DFT results

| Formula | Symmetry | Method | Hole mass (harmonic mean over directions) [m_e] |
|---|---|---|---|
| ordered SnMgTe$_{0.75}$Se$_{1.25}$ | Cmm2 | r2SCAN+rVV10 | 0.255 |